Calculated properties

Crystal; Case; Theory; Remark; E_CBM - E(−/0) [eV]; E_CBM - E(2−/−) [eV]; E(−/0) - E_VBM [eV]; E(2−/−) - E_VBM [eV]
interstitial O in amorphous InGaZnO4 of low density (5.24 g/cm³); at a site where it rests at charge 0 as a peroxide ion, with O bonded to In at 2.15 Å, In at 2.43 Å, and O bonded to In at 2.15 Å, In at 2.23 Å; r²SCAN; "a learned potential made the glass; not checked against measurements, and a related check on crystals missed; a single hole may be bound too weakly; one site in one model; includes a lasting rearrangement of the glass"; 0.80; 1.12; 0.66; 0.34